r2SCAN gives Al5BaSr2 (P63/mmc) a nearest neighbours (Al–Al) of 2.72 Å, a nearest neighbours (Sr–Al) of 3.41 Å and a nearest neighbours (Ba–Al) of 3.74 Å.

r2SCAN predicts that Ag2AlMg6 (Immm) has a nearest neighbours (Mg–Ag) of 2.70 Å, a nearest neighbours (Ag–Al) of 2.71 Å and a nearest neighbours (Mg–Al) of 2.94 Å.

r²SCAN+U predicts that As3O9V (Cc) has a nearest neighbours (As–O) of 1.64 Å and a nearest neighbours (V–O) of 1.98 Å.

r2SCAN predicts that CaIrSn (P4/nmm) has a nearest neighbours (Ir–Sn) of 2.69 Å and a nearest neighbours (Ca–Ir) of 3.10 Å.